Computed values

At the PW6B95-D3(BJ)//ωB97X-D3(BJ) level, the gas-phase reaction Hf(MeCp)2(CH3)2 + Si(OH)2(OSiH3)2 → Hf(OSi(OH)(OSiH3)2)(MeCp)2(CH3) + CH4 (second reactant: a molecular model of a geminal silanol; surface modeled: silica) (remark: not checked against measurements) shows a reaction enthalpy ΔHr (298 K) of -222.2 kJ/mol. According to HSE06 on r2SCAN+rVV10 geometries, antipolar orthorhombic (Pbca) Hf0.75Zr0.25O2 with Mg on 3.12% of the cation sites and compensating vacancies on 1.56% of the O sites (stress-free, one quasi-random Hf23Zr8MgO63 cell) (remark: not checked against measurements) has an offset of the highest occupied level from that of the polar Pca2_1 phase, aligned at the anions of -0.10 eV and a ΔEC relative to the polar Pca21 phase (aligned at the anions) of 0.16 eV. At the r2SCAN level, Zr on Ta's site next to a vacancy of Ta in θ-TaN (space group P-6m2) (in the lowest form on its migration path) (remark: a rival form or path lies close; not checked against measurements) shows a relaxation volume of -0.7 Å^3. According to RPBE, zinc segregated at the Rh(111)∥TiN(001) coincidence interface (solute coverage 1 atom per 1.00 nm², 16:11 coincidence cell, 4.3° rotation, TiN strained 2.4% and -0.8%) (remark: the same calculation in r2SCAN missed its lab check; an idealized interface, with no sites tried inside the TiN) has a Rice-Wang change in cleavage work per impurity atom (negative when embrittling), impurity left on the TiN side of the cleaved interface of 1.41 eV. At the HSE06 on r2SCAN+rVV10 geometries level, polar orthorhombic (Pca21) Hf0.5Zr0.5O2 with Sr on 3.12% of the cation sites and compensating vacancies on 1.56% of the O sites (clamped to the polar phase's (111) plane at 0% biaxial strain, in its own lowest orientation, one quasi-random Zr16Hf15SrO63 cell) (remark: not checked against measurements) shows a ΔE_HOMO relative to the polar Pca2_1 film, aligned at the anions of 0.00 eV and a lowest unoccupied level relative to that of the polar Pca21 film, aligned at the anions of 0.00 eV. According to r2SCAN, He_i diffusion in cubic AlIr (space group Pm-3m) (at the top of the highest barrier on the 3D diffusion pathway, 2 Al and 2 Ir neighboring He) (remark: the real crystal is probably full of vacancies, unlike this ideal one) has a minimum He-Al distance of 1.79 angstrom, a minimum He-Ir distance of 2.00 angstrom, a distance between the He atom and the closest Al site of the perfect lattice of 1.56 angstrom and a site-to-site distance d for the He jump of 1.93 angstrom. At the HSE06 level, a near-interfacial C_i defect in the SiO2-on-4H-SiC(1-100) structure (host: amorphous SiO2, depth from interface 2: 1.0 Å, coordination at charge +2: 1 C + 3 Si, at charge -2: 1 C + 2 Si) (remark: one site in one model; a metastable level; includes a wider rearrangement of the stack; the defect moves or rebonds away from this site; not converged with the cell's size; this method missed its lab check; includes rebonding) shows an optical charge-transition level from charge +1 to 0, relative to the 4H-SiC VBM of 2.58 eV, an energy gained by relaxing the defect in charge state 0 from the geometry of charge state +1 of 2.57 eV and a configuration-coordinate difference ΔQ between the +1 and 0 charge states of 14.3 amu^½ Å. According to transition-state theory on RPBE//r2SCAN+rVV10, the reaction AsH3(g) → AsH2* + H* (dissociative adsorption; AsH2 goes to the Ga atom and H to the As atom) at two bonded surface atoms (bare Ga and bare As) on adsorbate-free GaAs(110) at an in-plane lattice strain of +1.5% (surface cell area 1.39 nm²) (remark: r2SCAN+rVV10 missed its lab check on barriers) has a log10(rate/s⁻¹) per free site from the gas at 1 Torr, 400 °C of -5.7, a log10(rate/s⁻¹) per free site from the gas at 1 Torr, 550 °C of -4.1 and a log10(rate/s⁻¹) per free site from the gas at 1 Torr, 700 °C of -3.0. According to optB88-vdW//rev-vdW-DF2, PFO on Rh(100) (remark: the same calculation in rev-vdW-DF2 missed its lab check) has a formation energy w.r.t. H2O(g) + PH3(g) + HF(g) + H2(g) of -2.98 eV. According to ωB97M-V/SMD//B3LYP-D4, the cleavage of the Y–O bond by HF in water for the YF2(H2O)-OY(OH)2(H2O) cluster model of Y2O3 (3 extra explicit H2O, [etchant] = 1 M, incoming ligand coordinates to the metal first) (remark: this method missed its lab check; the metal has fewer neighbors than in many solids, so may react far more easily than its film; the metal may hold too few waters; ωB97M-V's barriers on metals are below measured ones; forms with a further bridge, which can be much lower, were left out) has a gas-phase ΔEel part of the activation Gibbs energy at 25 °C of 75.3 kJ/mol, a continuum solvation contribution to ΔG‡ at 25 °C of -26.4 kJ/mol, a ΔZPE term of the free-energy barrier ΔG‡ at 25 °C of -9.6 kJ/mol, a thermal enthalpy part of the Gibbs energy barrier at 25 °C of 0.8 kJ/mol and a −TΔ‡S (25 °C) of -4.0 kJ/mol. At the HSE06 on r2SCAN geometries level, an O atom (bonded to 1 In and 3 Zn; 3.04 Å from the defect) at interstitial H (charge -1; as a hydroxyl; nearest metals In at 2.2 Å, Zn at 2.3 Å, Zn at 2.3 Å, Zn at 2.5 Å and Zn at 2.8 Å) in amorphous In-Zn-O with In:Zn = 1:1 (remark: such values missed their lab check; a learned potential made the glass; it may ionize in a larger cell; metals trap two of the electrons, and in HSE06 such forms are almost never as stable as charge +1) shows an electric quadrupole coupling constant C_Q of the O-17 nucleus of 2.02 MHz. According to r2SCAN+rVV10, a short-circuited metal-insulator-metal stack of Pt(110), tetragonal P42/nmc Hf0.5Zr0.5O2(100) and Pt(110) (8 cation planes thick, ordered alloy, clamped to the polar phase's lattice, pseudocubic indices, fourfold axis in the plane along the polar phase's long axis, fcc Pt strained to fit the film, abrupt single-domain model, at the narrower of its two interfaces) (remark: not checked against measurements; the electrode is strained by up to 5.7%; an electrode reconstructed; the film reconstructed here) has an interfacial O–Pt contact density (O in the film, Pt in the electrode) of 7.6 per nm², a shortest contact distance between film O and electrode Pt atoms of 2.02 angstrom, a mean contact distance between the film's oxygen and the electrode's platinum atoms of 2.06 angstrom, an interfacial Hf–Pt contact density (Hf in the film, Pt in the electrode) of 7.6 per nm², a shortest contact distance between film Hf and electrode Pt atoms of 2.74 angstrom and a mean contact distance between the film's hafnium and the electrode's platinum atoms of 3.23 angstrom.